Formula, Space group, System, Functional, Remark, ⁹¹Zr dipolar hyperfine term T (A∥ = a_iso + 2T) [MHz]
ordered Hf₀.₅Zr₀.₅O₂, Pc, "(Si_Hf–Si_Hf) defect complex, polar orthorhombic phase, Hf and Zr in alternate (001) planes, charge +1, spin 1/2, about C1 symmetry, nucleus: Zr with 7 O at 2.05 to 2.66 Å, 2.66 Å from the atom with the most spin", r2SCAN on HSE06 geometries, "a lower, rearranged state exists; the isotropic part lacks core polarization; in a test radical the isotropic part was over 25% off the all-electron value", 0.24
monoclinic ZrO2, P21/c, "La on Zr's site next to Y on Zr's site, charge -1, spin 1/2, about C1 symmetry, nucleus: Zr with 7 O at 2.04 to 2.34 Å, 4.02 Å from the atom with the most spin", PBEsol on HSE06 geometries, this charge is never the stable one; the isotropic part lacks core polarization, -4.23